the NiPS3(001) (C2/m)/Ta2O5(100) (C2/c) interface was studied in r2SCAN+rVV10 with HSE06 band edges, where its VBO (NiPS3 relative to Ta2O5) equals 2.11 eV and its CBO (NiPS3 relative to Ta2O5) equals 0.42 eV.
the RuAl(110)/rutile-structured MgF2(100) interface was studied in r2SCAN+rVV10 (remark: this method failed a lab check: a work of adhesion's change between two substrates), where its work of separation equals 0.35 J m-2, its Wad (capped at 2γ_metal) equals 0.35 J m-2 and its contact angle equals 151 °.
Rh2Si/AlGaSb2(110) was studied in r2SCAN with HSE06 band edges (remark: this method failed a lab check: a barrier's change between two contacts on one III–V crystal; this method failed a lab check: a barrier's change between two nitrides or other such compounds on Si or Ge), where its Ec − EF at the interface equals 0.47 eV and its EF − Ev at the interface equals 0.37 eV.
Within r2SCAN+rVV10 with HSE06 band edges, Pm-3m YMg(111) on Aea2 Si2CN4(100) (remark: this method failed a lab check: a barrier's change between two metals on one substrate) is found to have an Ec − EF at the interface of 2.27 eV and an EF − Ev at the interface of 3.50 eV.